At the rigid-ion Morse (force field) level, Ti₂Ca₄SiGeO₁₂ (I4/mmm, No. 139) shows a Hill shear modulus of 111.1 GPa, a Young's modulus E in the Hill approximation of 280.6 GPa, a largest normal-mode wavenumber at the simulation cell's Brillouin-zone center of 950.2 1/cm, a VRH Poisson's ratio of 0.262, a longitudinal sound speed in the polycrystalline material of 9.016 km/s and a polycrystalline transverse sound velocity of 5.118 km/s.
According to EAM (force field), the (110) surface of Ta3Ti (Fm-3m) (9.3 Å film) has a surface formation energy of 1.81 J m-2.
According to DFT (PBE), Sc4Al3GaO12 (R3) has a calculated Eg of 4.40 eV.
At the PW91 level, Ge-site Al in germanium nitride (I4̄3d, No. 220) (1/12 substitution) shows a net μ_spin per cell of 1 μB and a maximum local spin moment of 0.060 μB.